Computed values

formula  space group  system  functional  remark  result
C6H2B2Cl2O4  P-1  at 1 GPa  r2SCAN+D3(BJ)  doubtful: two programs disagree under rVV10  conduction-band effective mass 1.82 mₑ
ordered Sn$_{0.2}$Ge$_{0.2}$Si$_{0.6}$  C2/m  -  revTPSS  -  direction-averaged hole mass m$_h$ (harmonic mean) 0.151 mₑ